First-principles data

Formula & Space group & System & Functional & Remark & Surface energy γ [J m⁻²] \\
\hline
monoclinic Nb$_{8}$Mn$_{12}$Be$_{3}$Al & No. 10 & (1 1 1)-oriented surface & r2SCAN meta-GGA & - & 2.40 \\
rhombohedral Zr$_{2}$Nb$_{4}$Mn$_{7}$ & No. 166 & (10$\bar{1}$4)-oriented surface & r2SCAN meta-GGA & - & 2.12 \\
hexagonal BiInO$_{2}$ & No. 194 & (21$\bar{3}$0)-oriented surface & r2SCAN+rVV10 & - & 1.02 \\
monoclinic Cu$_{4}$PdO$_{5}$ & No. 15 & (1 0 2)-oriented surface & r2SCAN meta-GGA & - & 1.28 \\
Na3VH6 & P21/c & (101) surface & r2SCAN+rVV10 & perhaps lowered by a distortion & 0.56 \\
orthorhombic AsTeCl & No. 62 & (1 0 1)-oriented surface & r2SCAN+rVV10 & - & 0.23 \\
orthorhombic Zn$_{2}$SiO$_{4}$ & No. 74 & (0 1 1)-oriented surface & r2SCAN meta-GGA & - & 0.79 \\
trigonal CsZr$_{3}$F$_{13}$ & No. 164 & (0001)-oriented surface & r2SCAN meta-GGA & - & 0.16 \\
tetragonal NaCuTe & No. 129 & (1 1 3)-oriented surface & r2SCAN+rVV10 & - & 0.39 \\
monoclinic BiGaCl$_{6}$ & No. 8 & (1 1 $\bar{2}$)-oriented surface & r2SCAN+rVV10 & - & 0.19 \\
orthorhombic BaCeO$_{3}$ & No. 62 & (1 2 1)-oriented surface & r2SCAN meta-GGA & - & 0.88 \\
alpha-LiAlH$_{4}$ & No. 14 & (1 0 $\bar{2}$)-oriented surface & r2SCAN meta-GGA & - & 0.19 \\